Simulation summary

compound  symmetry  case  method  remark  result
butanal adsorbed on 4H-SiC(0001), with one OH on each top Si atom  -  coverage 1.02 per nm², intact  RPBE-D3//r2SCAN+rVV10  not checked against measurements; an idealized termination  adsorption energy E_ads (negative = exothermic) -0.40 eV
alpha-quartz SiO₂  No. 154  point defect Nᵢ, charge -2, spin 1/2, about C1 symmetry, nucleus: N with 2 Si at 1.73 to 1.76 Å, part of the defect and with the most spin  HSE06  this charge is never the stable one  isotropic ¹⁴N hfcc 18.1 MHz; b(¹⁴N) in A∥ = a + 2b 34.7 MHz; e²Qq/h (¹⁴N) 4.39 MHz; quadrupolar asymmetry parameter ηQ 0.35; atomic spin population (Voronoi partitioning) 0.717 electrons; s contribution to the site's PAW-sphere spin magnetisation 0.016 electrons